| crystal | system | functional | remark | thermochemical threshold at 0 K [eV] |
|---|---|---|---|---|
| gas-phase dissociative electron attachment e⁻ + AlMe2(dmp) → AlMe2 + dmp⁻ | dmp: 3-dimethylaminopropyl | r2SCAN-D4//ωB97X-D3(BJ) | not checked against measurements | 4.20 |